[r²SCAN] Ag3Ge5P6 in I-43m, #217, (211) surface (remark: may be polar): surface energy σ = 0.89 J m⁻²
[r²SCAN] Ba24CrZr5O36 in P-1, #2, (111) surface (remark: may be polar): surface energy σ = 0.73 J m⁻²
[r²SCAN] 14H-silicon carbide, (11-20) surface: surface energy σ = 3.10 J m⁻²; vs measured: SiC (phase not stated): mean surface energy = 2.8 J/m² (ceramic)
[r²SCAN] Mo5GeB2 in I4/mcm, #140, (114) surface: surface energy σ = 2.66 J m⁻²
[r2SCAN+rVV10] Sc3Ge7 in Cmmm, #65, (151) surface: surface energy σ = 1.08 J m⁻²
[r2SCAN+rVV10] BeIn2GeN4 in Pmn21, #31, (210) surface: surface energy σ = 1.58 J m⁻²
[r²SCAN] Ti2TaGe2 in P4/mbm, #127, (111) surface: surface energy σ = 2.07 J m⁻²
[r2SCAN+rVV10] Pb5Bi4 in P21/m, #11, (11-3) surface: surface energy σ = 0.45 J m⁻²
[r²SCAN] dicyanogen (C2N2) in Pbca, #61, (102) surface: surface energy σ = 0.05 J m⁻²
[r2SCAN+rVV10] Zr2AlN MAX phase, (10-11) surface: surface energy σ = 1.96 J m⁻²
[r²SCAN] Sc3SbSe2 in C2/c, #15, (131) surface: surface energy σ = 0.47 J m⁻²
[r²SCAN] Au8Sn3 in R-3c, #167, (0001) surface (remark: perhaps lowered by a distortion): surface energy σ = 0.38 J m⁻²